DFT results

With HSE06, on the structure from r²SCAN, of the electrons alone, at long wavelengths, we obtain for monoclinic CsW(PO4)2 (space group C2/m) a HSE06-calculated refractive-index anisotropy Δn of 0.149 and a HSE06 refractive index of 1.710.

Calculations on monoclinic tetraboron carbide (space group Cm) with HSE06, on the structure from r²SCAN, of the electrons alone, at long wavelengths yield a HSE06-calculated refractive-index anisotropy Δn of 0.035 and a HSE06 refractive index of 2.550. Measurements on B4C (trigonal, R-3m) find a refractive index of 3.231 (at 589 nm).

With HSE06, on the structure from r²SCAN, of the electrons alone, at long wavelengths, we obtain for NaScHfO4 (space group Pmc21) a HSE06-calculated refractive-index anisotropy Δn of 0.132 and a HSE06 refractive index of 1.908.

With HSE06, on the structure from r²SCAN+rVV10, of the electrons alone, at long wavelengths, we obtain for galena (PbS) (space group Fm-3m) a HSE06-calculated refractive-index anisotropy Δn of 0.000 and a HSE06 refractive index of 3.654. In the lab, it shows a refractive index of 4.1 (bulk).

Calculations on rhombohedral CdAlAsSe (space group R3m) with HSE06, on the structure from r²SCAN+rVV10, of the electrons alone, at long wavelengths yield a HSE06-calculated refractive-index anisotropy Δn of 0.060 and a HSE06 refractive index of 2.682.

Calculations on thortveitite-type indium digermanate with HSE06, on the structure from r²SCAN, of the electrons alone, at long wavelengths yield a HSE06-calculated refractive-index anisotropy Δn of 0.056 and a HSE06 refractive index of 1.847.

With HSE06, on the structure from r²SCAN, of the electrons alone, at long wavelengths, we obtain for BaCaGa4O8 (space group P-31m) a HSE06-calculated refractive-index anisotropy Δn of 0.060 and a HSE06 refractive index of 1.792.

Calculations on rhombohedral CdAlSbS (space group R3m) with HSE06, on the structure from r²SCAN+rVV10, of the electrons alone, at long wavelengths yield a HSE06-calculated refractive-index anisotropy Δn of 0.057 and a HSE06 refractive index of 2.703.